We ran r²SCAN+rVV10 on trigonal HgNp₂I₆ (space group P3̄1m, #162) and found that its density of states effective mass for electrons is 39 mₑ, its conduction band effective density of states Nc at 300 K is 6.2e+21 cm⁻³, its gap to the next-higher conduction band in the same spin channel is 0.00 eV, its effective hole mass is 0.87 mₑ, its m*_DOS,h is 0.79 mₑ and its VB effective density of states at 300 K is 1.8e+19 cm⁻³. We ran r²SCAN on hexagonal TaAl₅ (space group P6₃22, #182) and found that its C_abs/V of a small sphere in water (400–700 nm) is 8.3 μm²/μm³ and its C_abs/V of a small sphere in water (700–1350 nm) is 3.8 μm²/μm³. We ran r²SCAN on cubic YRh₂Zn (space group Fm3̄m, #225) and found that its mean Bader atomic volume of yttrium is 12.9 Å³, its mean Bader atomic volume of rhodium is 19.8 Å³ and its mean Bader atomic volume of zinc is 13.3 Å³. We ran r²SCAN+rVV10 on C8H5F (space group P21) and found that its C–H nearest-neighbor distance is 1.06 Å, its distance between nearest carbon atoms is 1.21 Å and its C–F nearest-neighbor distance is 1.35 Å. We ran r²SCAN+rVV10 on orthorhombic Mg₄Se₃S (space group Pmn2₁, #31) and found that its shear modulus is 17.5 GPa, its modulus of elasticity in tension is 47.4 GPa, its Poisson's ratio is 0.35, its density is 3.03 g/cm³, its bulk modulus under hydrostatic loading is 53.1 GPa and its A^U is 0.06. We ran r²SCAN on Nb3Au (space group P4/mmm) and found that its N(EF) with SOC is 0.82 per eV per atom. We ran r²SCAN on cubic MgAuSb (space group F4̄3m, #216) and found that its number of 5d electrons per gold atom in filled states is 9.7, its mean energy of the filled gold 5d states measured from the Fermi level is -6.20 eV, its number of 5s electrons per antimony atom in filled states is 1.8, its mean energy of the filled antimony 5s states measured from the Fermi level is -10.46 eV, its number of 5p electrons per antimony atom in filled states is 4.2 and its mean energy of the filled antimony 5p states measured from the Fermi level is -4.08 eV. When monoclinic Ta₈WMo₂ (space group C2/m, #12) is calculated with r²SCAN, the real part of the relative permittivity at 633 nm is -0.08 and the imaginary relative permittivity (2nk) at 633 nm is 19. We ran r²SCAN on monoclinic La₈RuAu₂ (space group C2/m, #12) and found that its worst-axis ρ0λ is 39.9 ×10⁻¹⁶ Ω m². We ran r²SCAN+rVV10 on monoclinic TlAuSnS₃ (space group P2₁/m, #11) and found that its average volume per atom is 25.4 Å^3/atom. When TlMnNpCl6 (space group P-31c) is calculated with HSE06, the computed lowest direct bandgap is 3.67 eV. When monoclinic Sc₈Co₂Ru (space group C2/m, #12) is calculated with r²SCAN, the Sc-3d N(EF) per eV per Sc atom is 0.83, the Co-3d N(EF) per eV per Co atom is 0.50 and the Ru-4d N(EF) per eV per Ru atom is 0.17. We ran r²SCAN on Ba3Th2PuN6 (space group C2/m) and found that its Pu–N nearest-neighbor distance is 2.42 Å, its Th–N nearest-neighbor distance is 2.50 Å and its Ba–N nearest-neighbor distance is 2.87 Å. We ran r²SCAN on rhombohedral Na₃NiMn₃S₈ (space group R3̄m, #166) and found that its mean Bader atomic volume of sodium is 9.2 Å³, its mean Bader atomic volume of nickel is 9.8 Å³, its mean Bader atomic volume of manganese is 9.6 Å³ and its mean Bader atomic volume of sulfur is 26.7 Å³. When rhombohedral NaCeTeS (space group R3m, #160) is calculated with r²SCAN+rVV10, the main component Vzz of the EFG tensor at S is -0.66 ×10²¹ V/m², the asymmetry parameter of the electric field gradient at S is 0.01, the size of the S NMR quadrupolar coupling CQ is 1.10 MHz and the highest nuclear quadrupole resonance frequency of sulfur is 0.551 MHz. We ran r²SCAN on YRe4Si2 (space group P42/mnm) and found that its reflection dip wavelength λ_dip is 580 nm and its dip reflectivity R_dip is 46 %. We ran r²SCAN on hexagonal Hf₃Ir₂Zn₃ (space group P6̄2m, #189) and found that its stiffness matrix element C11 is 184 GPa, its stiffness matrix element C12 is 111 GPa, its stiffness matrix element C13 is 125 GPa, its stiffness matrix element C33 is 162 GPa and its stiffness matrix element C44 is 81.3 GPa. We ran r²SCAN on ScNb3Se6 (space group P63/mcm) and found that its computed band-gap energy is 0.16 eV. We ran r²SCAN+rVV10 on NaHgSb (space group P63mc) and found that its Hg-5d N(EF) per eV per Hg atom is 0.005, its Sb-5s N(EF) per eV per Sb atom is 0.004 and its Sb-5p N(EF) per eV per Sb atom is 0.082. We ran r²SCAN+rVV10 on cubic LiAg₃TiSe₄ (space group P4̄3m, #215) and found that its energy separation between the two highest valence bands is 0.00 eV. When ScSi (space group Cmcm) is calculated with r²SCAN, the unscreened Drude plasma frequency ħω_p is 3.31 eV, the lowest principal unscreened plasma frequency is 2.81 eV, the lowest plasmon energy is 16.16 eV, the fraction of incident sunlight absorbed by an opaque specimen is 50 %, the daylight transmission at 10 nm thickness is 30 % and the bandwidth of hyperbolic dispersion is 0.00 eV. We ran r²SCAN+U+rVV10 on monoclinic KCoMn₂Br₈ (space group P2/m, #10) and found that its average volume per atom is 27.8 Å^3/atom. When triclinic ZrTi₃Zn (space group P1̄, #2) is calculated with r²SCAN, the plasma energy is 2.13 eV, the vF,rms is 1.68 ×10⁵ m/s, the ρ0λ product is 19.9 ×10⁻¹⁶ Ω m², the minimum plasma frequency is 1.74 eV, the largest principal plasma frequency is 2.47 eV and the ρ × λ (best axis) is 15.4 ×10⁻¹⁶ Ω m². When trigonal TiNbC (space group P3m1, #156) is calculated with r²SCAN, the worst-axis ρ0λ is 16.9 ×10⁻¹⁶ Ω m² and the current spin polarization is -26 %.